Simulation summary

crystal & symmetry & case & functional & remark & maximum zone-center phonon frequency (no LO-TO splitting) [cm^-1] \\
\hline
Pd2InF8 & C2/m & - & r2SCAN+rVV10 & without LO-TO splitting & 606 \\
Al2In2PAsSb2 & Fmm2 & +1% uniaxial strain along [100] & PET-OMat-S (machine-learned potential) & without LO-TO splitting & 342 \\
Hf2N2Se & P63/mmc & - & LDA & without LO-TO splitting & 641 \\
high-temperature hexagonal barium aluminate & - & +0.75% uniaxial strain along [1-100] & r²SCAN & without LO-TO splitting & 972 \\
BePbSb2 & I-42d & +2% biaxial strain in the (100) plane & r²SCAN & without LO-TO splitting & 452 \\
RuRh2Ag & P3m1 & - & MACE-MPA-0 (machine-learned potential) & without LO-TO splitting & 198 \\
BaCaMg & I4mm & +2% biaxial strain in the (110) plane, other dimensions held & PET-OMat-S (machine-learned potential) & without LO-TO splitting & 165 \\
CaHN & I4mm & on the lattice of SrHN & GGA-PBEsol & without LO-TO splitting & 3198 \\